Formula, Space group, Method, Result
C18H18S4, P21/c, HSE06 hybrid DFT, calculated minimum direct band gap 2.92 eV; calculated Eg^SOC 2.92 eV
Cs2PaI6, Fm-3m, HSE06 hybrid DFT, calculated minimum direct band gap 3.16 eV
GdAu2O4, C2/c, HSE06 hybrid DFT, calculated minimum direct band gap 1.98 eV; calculated Eg^SOC 1.85 eV
K6AuBr5, C2/m, HSE06 hybrid DFT, calculated minimum direct band gap 4.65 eV; calculated Eg^SOC 4.53 eV; calculated smallest direct gap including spin–orbit coupling (SOC) 4.55 eV
Ac2HfO2N2, I4/mmm, HSE06 hybrid DFT, calculated minimum direct band gap 2.17 eV; calculated Eg^SOC 1.97 eV; calculated smallest direct gap including spin–orbit coupling (SOC) 1.97 eV
YInTeO6, P-31c, HSE06 hybrid DFT, calculated minimum direct band gap 4.76 eV; calculated Eg^SOC 4.74 eV; calculated smallest direct gap including spin–orbit coupling (SOC) 4.76 eV
TlCoPaSe3, Cmcm, HSE06 hybrid DFT, calculated minimum direct band gap 1.25 eV
Tl2Cu2ThSe4, C2/m, HSE06 hybrid DFT, calculated minimum direct band gap 1.75 eV; calculated Eg^SOC 1.65 eV; calculated smallest direct gap including spin–orbit coupling (SOC) 1.74 eV
MgScAlS4, Imma, HSE06 hybrid DFT, calculated minimum direct band gap 2.09 eV; calculated Eg^SOC 2.06 eV
C28H34N4O2, P-1, HSE06 hybrid DFT, calculated minimum direct band gap 2.67 eV; calculated Eg^SOC 2.56 eV
SrGeN2, P21/c, HSE06 hybrid DFT, calculated minimum direct band gap 4.01 eV; calculated Eg^SOC 3.94 eV
RbKAgBi, Amm2, HSE06 hybrid DFT, calculated minimum direct band gap 1.47 eV; calculated Eg^SOC 1.00 eV; calculated smallest direct gap including spin–orbit coupling (SOC) 1.24 eV